anti-CdI2-type dititanium oxide, substitutional N impurity at the O site (NO), x_N = 25% by PBEsol+DMFT -> largest lasting moment of a d shell in the paramagnet 0.076 μB, largest instantaneous moment of a d shell 1.582 μB